Task: estimate the hybrid DFT (HSE06) result for the (100) surface of Ca2CdAsBi [Cmc21] (6.7 Å film).
Answer: surface energy per unit area 0.72 J m-2

Task: estimate the DFT-PBEsol result for the (110) surface of CoNiSi [Pnma] (5.9 Å film).
Answer: surface energy per unit area 2.64 J m-2

Task: estimate the BLYP result for the (100) face of Ba6Mg2In intermetallic [Fmmm, No. 69] (12.1 Å thick layer) (remark: doubtful: it includes the strain energy of another functional's geometry).
Answer: surface energy per unit area 0.38 J m-2

Task: estimate the hybrid DFT (HSE06) result for the (100) face of mercury zinc telluride Hg3ZnTe4 [I-42m, No. 121] (16.0 Å thick layer) (remark: doubtful: it includes the strain energy of another functional's geometry).
Answer: surface energy per unit area 0.36 J m-2